Simulation summary

formula; symmetry; method; interband ε2 (3 eV); interband ε2 (5 eV)
LaRh3Sn2; P6mm; r²SCAN; 9.4; 11